YScIn2N4 (space group P4/mmm), +2.4% biaxial strain in the (001) plane; DFT (r2SCAN); lattice constant a: 4.796 Å; lattice constant c: 4.630 Å; theoretical density: 6.541 g/cm^3; mean NN distance: 2.315 Å; minimum first-shell coordination distance d_min of Y: 2.315 Å; largest Y–ligand distance in the first coordination shell: 2.398 Å
InAl2P2Sb (space group I-4m2); DFT (r2SCAN); lattice constant a: 4.130 Å; lattice constant c: 17.58 Å; theoretical density: 3.905 g/cm^3; mean NN distance: 2.477 Å; minimum first-shell coordination distance d_min of In: 2.561 Å; largest In–ligand distance in the first coordination shell: 2.561 Å
MgCd5S2Te4 (space group P3m1), at 1.5 GPa; hybrid DFT (HSE06); lattice constant a: 4.421 Å; lattice constant c: 21.65 Å; theoretical density: 5.261 g/cm^3; mean NN distance: 2.644 Å; minimum first-shell coordination distance d_min of Cd: 2.522 Å; largest Cd–ligand distance in the first coordination shell: 2.815 Å
NaY2AgSe4 (space group P2/m); hybrid DFT (HSE06); lattice constant a: 7.181 Å; b lattice parameter: 4.128 Å; lattice constant c: 7.140 Å; theoretical density: 5.204 g/cm^3; mean NN distance: 2.889 Å; β (conventional cell): 109.7 deg